Simulation summary

## rutile GeO2 (P42/mnm)
HSE06@PBE results
calculated electronic band gap: 3.54 eV
lab value: band gap = 4.68 eV (rutile)

## Mo2Cr (I4/mmm), (110) surface, 10.9 Å film
r2SCAN meta-GGA results
remark: doubtful
calculated electronic band gap: 0.00 eV

## Cs2Y2Hg2Se5S (Amm2, no. 38)
PBE0@PBE results
calculated electronic band gap: 3.07 eV

## InGaSe2 (Pm, no. 6)
r2SCAN+D3(BJ)-ATM results
calculated electronic band gap: 0.91 eV